First-principles data

[rev-vdW-DF2] bilayer of α-In2Se3-type In2S3 (fourfold side down) on α-In2Se3-type In2S3 (fourfold side up) midway between AcBbA BcCaB and AcBbA CaAbC stacking, sites lettered from the bottom, anions in capitals, doped by two symmetric gates, carriers at 300 K, atoms held fixed (remark: not checked against measurements): electronic free energy relative to AcBbA BcCaB stacking with 3×10¹³ electrons per cm² = 19.93 meV per unit cell